Simulation summary

Q: What does DFT-r2SCAN give for V3BrCl5 [P31m]?
A: The net moment is 0.00 μB per atom.

Task: estimate the DFT-r2SCAN result for Pt2Sn3Te3 [R-3, no. 148].
Answer: top edge of the filled d states -2.42 eV

Q: What does DFT-HSE06 give for CsLiZnSe2 [I-4m2]?
A: The calculated band gap is 2.98 eV.

Task: estimate the r2SCAN+U result for NiMnF4 [C2/m, no. 12] (remark: the magnetic order is undecided).
Answer: largest atomic moment 4.36 μB, magnetisation 0.52 T and lead of parallel spins over the best other order -9.6 meV per magnetic atom

Q: What does DFT-r2SCAN give for cubic Cd(CN)2 [P-43m, no. 215]?
A: The calculated least direct gap is 6.71 eV.

Task: estimate the r2SCAN+U+rVV10 result for Mn12F23 [Imm2, no. 44].
Answer: density 3.92 g/cm³ and energy above competing phases 48 meV/atom

Task: estimate the r2SCAN+U+rVV10 result for manganese(III) orthophosphate [P21/c, no. 14].
Answer: lead of parallel spins over the best other order 3.5 meV per magnetic atom

Q: What does PBE+U give for LiNiVO4 [Imma] (element: Li)?
A: The calculated band gap with all the Li removed is 0.15 eV.